First-principles data

KRb2Sc3Te6 (Cm) by r2SCAN meta-GGA → mean nearest-neighbour (NN) distance of rubidium for a coordination number of 6 3.604 Å, mean nearest-neighbour (NN) distance of potassium for a coordination number of 6 3.585 Å